With r2SCAN, we obtain for Sr2IrIn (Amm2, #38) a stiffness matrix element C44 of 18.8 GPa, a stiffness matrix element C55 of 11.8 GPa and a stiffness matrix element C66 of 22.2 GPa.